Simulation summary

* tetragonal Ge2 Ni2 Tb1 (space group I4/mmm, No. 139): PBEsol, at 300 K with vibrations vibrationally corrected PBEsol equilibrium volume at 300 K 15.83 Å³ per atom
* KOH (space group Cmc21): r²SCAN computed band gap E$_g$ 4.56 eV
* Al2UO6 (space group P-31m): r²SCAN electronic dielectric permittivity ε$_{el}$ (r2SCAN meta-GGA) 4.95
* tetragonal Ba1 Pb2 S3 (space group I4/mmm, No. 139): r²SCAN+rVV10 electron density-of-states effective mass 1.01 mₑ, electron effective mass in the lightest direction 0.19 mₑ, electron effective mass in the heaviest direction 2.31 mₑ, energy separation to the next conduction band at the CBM 0.44 eV, DOS effective mass m$_d$* for holes 0.72 mₑ, hole effective mass in the lightest direction 0.23 mₑ